Q: What does PBEsol give for trigonal Cu<sub>2</sub>TeSe<sub>6</sub> in P-31m, No. 162 (at the lattice parameters of Pd<sub>2</sub>TeSe<sub>6</sub>)?
A: The elastic constant C44 is 19.67 GPa, the Poisson's ratio (Hill average) is 0.352, the longitudinal speed of sound in a polycrystal is 3.799 km/s, the transverse speed of sound in a polycrystal is 1.813 km/s and the elastic Debye temperature is 220.6 K.

Task: estimate the PET-OMat-S (machine-learned potential) result for trigonal PdCo<sub>2</sub>PtSn<sub>2</sub> in P3m1, No. 156.
Answer: elastic constant C44 21.62 GPa, Poisson's ratio (Hill average) 0.422, longitudinal speed of sound in a polycrystal 3.821 km/s, transverse speed of sound in a polycrystal 1.402 km/s and elastic Debye temperature 188.6 K

Task: estimate the EAM (force field) result for hexagonal TaAu<sub>5</sub> in P-62m, No. 189.
Answer: elastic constant C44 16.76 GPa, Poisson's ratio (Hill average) 0.434, longitudinal speed of sound in a polycrystal 3.107 km/s, transverse speed of sound in a polycrystal 1.058 km/s and elastic Debye temperature 138.0 K

Q: What does MACE-MPA-0 (machine-learned potential) give for tetragonal CuAl<sub>3</sub>P<sub>2</sub>Se<sub>2</sub> in P-4m2, No. 115?
A: The elastic constant C44 is 42.01 GPa, the Poisson's ratio (Hill average) is 0.312, the longitudinal speed of sound in a polycrystal is 5.804 km/s, the transverse speed of sound in a polycrystal is 3.034 km/s and the elastic Debye temperature is 363.4 K.

Q: What does MACE-MPA-0 (machine-learned potential) give for NiPdSi2 in P4mm?
A: The elastic constant C44 is 69.47 GPa and the Poisson's ratio (Hill average) is 0.341.

Q: What does EAM (force field) give for hexagonal TiPt<sub>7</sub> in P-6m2, No. 187?
A: The elastic constant C44 is 37.15 GPa, the Poisson's ratio (Hill average) is 0.397, the longitudinal speed of sound in a polycrystal is 4.091 km/s, the transverse speed of sound in a polycrystal is 1.694 km/s and the elastic Debye temperature is 229.3 K.

Q: What does MACE-MPA-0 (machine-learned potential) give for hexagonal Zr<sub>4</sub>ZnC<sub>2</sub>Bi in P-6m2, No. 187?
A: The elastic constant C44 is 50.62 GPa, the Poisson's ratio (Hill average) is 0.280, the longitudinal speed of sound in a polycrystal is 4.872 km/s, the transverse speed of sound in a polycrystal is 2.695 km/s and the elastic Debye temperature is 341.3 K.

Task: estimate the PBEsol result for tetragonal CeIrAl<sub>4</sub>Ga<sub>2</sub> in P4/mmm, No. 123.
Answer: elastic constant C44 67.22 GPa, Poisson's ratio (Hill average) 0.258, longitudinal speed of sound in a polycrystal 5.284 km/s, transverse speed of sound in a polycrystal 3.017 km/s and elastic Debye temperature 380.6 K

Task: estimate the PET-OMat-S (machine-learned potential) result for MnFe5Ga4 in P4/mmm.
Answer: elastic constant C44 108.2 GPa and Poisson's ratio (Hill average) 0.339

Task: estimate the SevenNet-l3i5 (machine-learned potential) result for Cs2KCrBrCl5 in I4mm.
Answer: elastic constant C44 4.33 GPa, Poisson's ratio (Hill average) 0.300, longitudinal speed of sound in a polycrystal 2.881 km/s, transverse speed of sound in a polycrystal 1.540 km/s and elastic Debye temperature 160.2 K

Q: What does PET-OMat-S (machine-learned potential) give for tetragonal Na<sub>2</sub>FeH<sub>4</sub> in I4/mmm, No. 139?
A: The elastic constant C44 is 33.58 GPa, the Poisson's ratio (Hill average) is 0.171, the longitudinal speed of sound in a polycrystal is 6.067 km/s, the transverse speed of sound in a polycrystal is 3.820 km/s and the elastic Debye temperature is 590.5 K.

Task: estimate the PET-MAD-S 1.6 (machine-learned potential) result for rhombohedral Mg<sub>2</sub>ZnHg<sub>4</sub>Te<sub>7</sub> in R3m, No. 160.
Answer: elastic constant C44 10.47 GPa, Poisson's ratio (Hill average) 0.356, longitudinal speed of sound in a polycrystal 2.963 km/s, transverse speed of sound in a polycrystal 1.401 km/s and elastic Debye temperature 144.9 K